When FeCoPd2As2 in P-4m2 is calculated with AM05, the electronic DOS in a window of about ±0.4 eV centered on the Fermi energy is 0.923 states/eV per atom, the electron spin polarization in an energy window around EF is -37.89 % and the maximum site-projected spin moment is 0.877 μB.
When KRb₃Cl₈F₄ in I4/mmm is calculated with r2SCAN meta-GGA, the conduction-band effective mass is 0.56 m0.
When the (010) face of Ti₂Nb₂CN₃ in C2/m (6.1 Å film) is calculated with r2SCAN meta-GGA, the specific surface energy is 2.88 J/m^2.
We ran rVV10 on a 2D sheet of Bi₂Sb₄S₄Te₅ in Cm (1 layer) and found that its directionally averaged hole effective mass (harmonic mean) is 0.316 m0.
We ran GGA-PBEsol on a neutral Kr interstitial (Krᵢ) in PdCuP₂O₇ in C2 (33-atom cell) (remark: not the ground state) and found that its maximum site-projected spin moment is 0.621 μB.
We ran GGA-PBEsol on Sc₆GeSe₂S₃ in C2/m and found that its electronic DOS in a window of about ±0.4 eV centered on the Fermi energy is 0.439 states/eV per atom.
When Sc₂As in P4/nmm is calculated with MACE-MPA-0 (machine-learned potential), the V/N is 19.9 Å3/atom.
We ran GGA-PBEsol on Cd on the Sn site (CdSn) in strontium orthostannate (Sr₂SnO₄) in P4₂/ncm (1 in 4) (remark: doubtful: the moment doesn't fit the electron count, so bands are partly filled on this k-mesh) and found that its net magnetic moment of the simulation cell (spin only) is 0.734 μB and its maximum site-projected spin moment is 0.102 μB.
When Ga on the Ni site (GaNi) (next to 3 Co, 3 Cu and 6 Ni) in CoNiCu₂ in P3m1 (12.5% Ga) is calculated with r2SCAN meta-GGA, the electronic DOS in a window of about ±0.4 eV centered on the Fermi energy is 0.607 states/eV per atom, the electron spin polarization in an energy window around EF is -39.71 %, the net magnetic moment of the simulation cell (spin only) is 16.38 μB and the maximum site-projected spin moment is 1.929 μB.
When HfNiSi₂ in P4/nmm is calculated with r2SCAN+rVV10, the electronic DOS in a window of about ±0.4 eV centered on the Fermi energy is 0.574 states/eV per atom.
When the (112̄0) face of Co₃PdNi₂ in P3m1 (7.6 Å film) is calculated with HSE06 hybrid DFT (remark: doubtful: the cells may be in different spin or electronic states, so their differences needn't come from the stated change), the electronic DOS in a window of about ±0.2 eV centered on the Fermi energy is 0.221 states/eV per atom and the electron spin polarization in an energy window around EF is 12.32 %.
We ran r2SCAN+D3(BJ) on a 2D sheet of LaHBr₂ in P6₃/mmc (3 layers) and found that its calculated band gap Eg is 4.29 eV.
We ran PET-OMAD-S (machine-learned potential) on Sc2Ag2Ti2Se5S3 in Cm and found that its transverse sound velocity vt of the polycrystalline aggregate is 1.963 km s⁻¹ and its Debye characteristic temperature from elastic data is 236.8 K.
We ran SG4 on Nb on the Hf site (NbHf) in HfCu₂ in I4/mmm (1 in 9) and found that its electronic DOS in a window of about ±0.4 eV centered on the Fermi energy is 0.469 states/eV per atom.
When Pb on the Ag site (PbAg) in BaCaAg₂As₂ in P3̄m1 (1 in 8) is calculated with MACE-MPA-0 (machine-learned potential), the substitution energy E_sub is 1.21 eV.
We ran r2SCAN meta-GGA on the (001) face of LaIrO₄ in P2₁/c (11.1 Å film) and found that its electronic DOS in a window of about ±0.2 eV centered on the Fermi energy is 0.534 states/eV per atom.
When the (11-20) surface of BaRuPtO6 in P312 (10.5 Å film) is calculated with optB88-vdW (remark: doubtful: it includes the strain energy of another functional's geometry), the specific surface energy is 1.04 J/m^2.
When the (110) face of TiSnS₃Se in Imm2 (10.1 Å film) is calculated with GGA-PBEsol, the IP is 5.52 eV.
When HfP₂O₆ClF in P3m1 is calculated with r2SCAN+D3(BJ) (remark: doubtful), the directionally averaged hole effective mass (harmonic mean) is 2.682 m0.
We ran GGA-PBEsol on Te on the As site (TeAs) (site 1 of 3) in Al₆PAs₅ in C222 (1 in 10) and found that its substitution energy E_sub is 1.06 eV.
Experimentally, SnO2 (P42/mnm) has a band gap of 3.5 eV (rutile). When rutile tin dioxide is calculated with r2SCAN0, the calculated band gap Eg is 4.12 eV.
When Ir2ZnAl in P4/mmm is calculated with OFR2, the electronic DOS in a window of about ±0.4 eV centered on the Fermi energy is 0.330 states/eV per atom.
We ran BEEF-vdW on La6As2SbBiP2 in C2/m (remark: doubtful: it includes the strain energy of another functional's geometry) and found that its La₆As₂SbBi₃–La₆As₂SbP₃ mixing energy (C2/m endmembers as reference) is 39.93 meV/atom.
We ran HSE06 hybrid DFT on the (112̄0) face of La₂AuZnSi₂ in P6̄m2 (4.3 Å film) (remark: doubtful: it includes the strain energy of another functional's geometry) and found that its specific surface energy is 1.22 J/m^2.
We ran r2SCAN meta-GGA on ordered AlP₀.₈Sb₀.₂ in R3m and found that its lattice parameter a is 3.966 angstrom and its c-axis length is 48.78 angstrom.
We ran r2SCAN meta-GGA on Tl₂PbI₄ in C2/m (remark: doubtful) and found that its directionally averaged hole effective mass (harmonic mean) is 0.939 m0.
When Cu3VSSe3 in R3m is calculated with HSE06 hybrid DFT, the directionally averaged hole effective mass (harmonic mean) is 0.584 m0, the Voigt–Reuss–Hill shear modulus is 20.95 GPa, the isotropic Young's modulus in the Voigt–Reuss–Hill (VRH) scheme is 52.26 GPa, the c11 is 61.46 GPa, the c12 is 19.17 GPa and the c13 is 23.16 GPa.
When K2HgCl4 in C2/m is calculated with HSE06 hybrid DFT, the calculated band gap Eg is 3.79 eV.
When Li2Si3GeAs6 in P1 is calculated with PET-MAD-S 1.6 (machine-learned potential), the formation enthalpy is -0.25 eV/atom.
We ran r2SCAN meta-GGA on the (110) surface of Ti4VPd3 in P4/mmm (8.1 Å film) and found that its specific surface energy is 1.99 J/m^2.
In experiments on undoped AgGaS2 (I-42d), the band gap is 2.56 eV. When Bi substituting for Ag in chalcopyrite AgGaS2 in I-42d (1 in 8) is calculated with HSE06 hybrid DFT, the calculated largest gap near EF is 1.324 eV and the calculated HOMO-LUMO gap is 0.514 eV.
We ran GGA-PBEsol on a neutral Ag-on-Au antisite in AuAg2 in I4/mmm (27-atom cell, Au-rich) and found that its defect formation energy is 0.14 eV.